First-principles data

| crystal | space group | case | functional | remark | result |
|---|---|---|---|---|---|
| [Al(CH3CH(CH2)CH3)2F] adsorbed on the RhAl(110) slab with both Al and Rh in its terminating layer | - | - | rev-vdW-DF2 | - | zero-point energy change on adsorption -0.08 eV; net Bader charge on the adsorbate -0.19 e; work function change on adsorption (one adsorbate per 1.77 nm²) -0.23 eV; highest harmonic wavenumber of the adsorbate 3026 cm-1 |
| a free-standing (11-20) film of 3 cation layers cut from α (corundum, R-3c) Ga2O3 | - | indexed on a 5.0 × 5.0 × 13.4 Å cell, bare | r²SCAN+rVV10 | not checked against measurements | energy of the crystal that it was cut from relative to the bulk β (C2/m) phase -1.3 meV per cation |
| amorphous phase of In-Ga-Zn-O with 3:2:1 cation stoichiometry | - | O atom (bonded to 2 In and 1 Ga; 2.98 Å from the defect) at interstitial H (charge -1; as a hydroxyl; nearest metals Ga at 2.4 Å, In at 2.8 Å, In at 2.9 Å, In at 3.1 Å and Ga at 3.1 Å) | r²SCAN | such values missed their lab check; a learned potential made the glass; metals trap two of the electrons, and in HSE06 such forms are almost never as stable as charge +1; includes a lasting rearrangement of the glass | quadrupole coupling C_Q of ¹⁷O 5.98 MHz; field-gradient asymmetry η 0.33 |
| InGaZnO4 | P2/m | Zn on Ga's site next to interstitial H, Ga and Zn ordered in rows, charge +1, spin 1/2, about C1 symmetry, nucleus: In with 6 O at 2.15 to 2.24 Å, 4.66 Å from the atom with the most spin | HSE | - | quadrupole coupling eQVzz/h of ¹¹⁵In 187 MHz; field-gradient asymmetry η 0.56; net spin on the atom (in its Voronoi cell) -0.001 electrons; net s spin on the atom (in its PAW sphere) -0.001 electrons; net d spin on the atom (in its PAW sphere) 0.001 electrons |